Computed values

[r2SCAN meta-GGA] NbN (space group P-6m2), Sn migration by the vacancy mechanism, on N's site, paired with a vacancy of N (remark: not checked against measurements): binding energy of the solute–vacancy pair (positive values mean binding) = 0.57 eV
[rev-vdW-DF2] SiH₂Cl₂ on NiSi(111) with mixed Ni/Si termination and an iPr-amd precoverage of 1.3 per nm², 1.54 nm² cell, iPr-amd: N,N'-diisopropylacetamidinate (remark: this method missed its lab check on clean surfaces): Ead (negative = bound) = -0.53 eV